Calculated properties

CH<sub>2</sub>NH* → CH<sub>2</sub>N* + H* on Co/Si-terminated CoSi<sub>2</sub>(110) | optB88-vdW//rev-vdW-DF2 (remark: not checked against measurements) | energy of reaction with all species adsorbed separately: 0.41 eV
chlorine transfer from adsorbed SiBr<sub>3</sub>Cl to the Si-terminated (10-11) surface of hexagonal MoSi<sub>2</sub> to form adsorbed SiBr<sub>3</sub> | RPBE//rev-vdW-DF2 (remark: not checked against measurements; the surface itself rearranges) | energy of reaction with all species adsorbed separately: -0.21 eV
H elimination from adsorbed CH<sub>3</sub>CH<sub>2</sub>CH<sub>3</sub> to adsorbed CH<sub>3</sub>CH<sub>2</sub>CH<sub>2</sub> on Si-terminated ZrSi<sub>2</sub>(021) (lattice axes c < a < b) | r2SCAN+rVV10//rev-vdW-DF2 (remark: not checked against measurements) | energy of reaction with all species adsorbed separately: -0.93 eV
a-Al<sub>2</sub>SiO<sub>5</sub>, reaction Al-O + HCl → Al-Cl + H-O of one molecule with one Al-O bond, at one representative 1.75 Å Al–O bond, attacked Al coordinated by 4 O, leaving O by 1 Si and 2 Al at 116° and 150° to that bond | r2SCAN+rVV10 (remark: this method missed its lab check on reaction energies; a learned potential made the glass; other bonds change too; the search is unsure in glasses with a metal; the attacked bond doesn't fully break) | reaction energy ΔE referenced to the isolated molecule and the bare glass, negative if favorable: 2.32 eV
the reaction Si2H6* → SiH3SiH2* + H* on Ru/Si-terminated CsCl-type RuSi(110) precovered with 3.1 PF3 per nm², 0.97 nm² cell | RPBE//rev-vdW-DF2 (remark: not checked against measurements; an adsorbate has partly split; it may split as it lands) | energy of reaction with all species adsorbed separately: -0.21 eV
*Al(CH3CH(CH2)CH3)3 + *RuF5 → *Al(CH3CH(CH2)CH3)3F + *RuF4 step over the Al–Ru-terminated RuAl (110) facet | rev-vdW-DF2 (remark: this method puts whole depositions too far uphill) | energy of reaction with all species adsorbed separately: -0.77 eV
loss of one Cl atom from adsorbed AlH(CH<sub>3</sub>)Cl to the surface, forming AlH(CH<sub>3</sub>)* and Cl*, on Al-terminated Ni<sub>2</sub>Al<sub>3</sub>(10-11) | RPBE//rev-vdW-DF2 (remark: this method puts whole depositions too far uphill) | energy of reaction with all species adsorbed separately: -0.18 eV
the reaction TiBr4* + H* → TiBr3* + HBr* on Si/Ti-terminated C54-TiSi2(131) (axes a < b < c) | r2SCAN+rVV10//rev-vdW-DF2 (remark: this method puts whole depositions too far uphill) | energy of reaction with all species adsorbed separately: 0.80 eV
reaction Ni(dmap)2* + H* → Ni(dmap)* + Hdmap* on Ni/Si-terminated NiSi(111), Hdmap: 1-dimethylamino-2-propanol, dmap: 1-dimethylamino-2-propoxide | rev-vdW-DF2 (remark: this method puts whole depositions too far uphill) | energy of reaction with all species adsorbed separately: 0.25 eV
amorphous SiO<sub>2</sub> with 4.1 OH/nm², reaction O-H* + O-Sb(NMe2)2* → (O)2Sb(NMe2)* + HNMe2 (later ligand exchange; following O-H* + Sb(NMe2)3 → O-Sb(NMe2)2* + HNMe2; the grafted Sb is bonded to one O of the surface), slab model with a 1.45 nm² lateral cell | rev-vdW-DF2//r2SCAN+rVV10 (remark: not checked against measurements; one patch of a glass that a learned potential made) | ΔE<sub>rxn</sub> (separated products, best site found): 0.45 eV
reaction ZrCp2Cl2* + AlH2* → ZrCp2Cl* + AlH2Cl* on Al-terminated D023-ZrAl3(110) | rev-vdW-DF2 (remark: this method puts whole depositions too far uphill) | energy of reaction with all species adsorbed separately: -0.68 eV
H<sub>2</sub>O<sub>2</sub>(ads) → 2 OH(ads) on Ir(111) with 9.7 preadsorbed O atoms per nm², slab area 1.03 × 10⁻¹⁴ cm² per cell | rev-vdW-DF2 (remark: not checked against measurements; the layer rearranges into a higher form than its reference, and a lower one may exist; the search may have missed a lower arrangement of the layer) | energy of reaction with all species adsorbed separately: -1.68 eV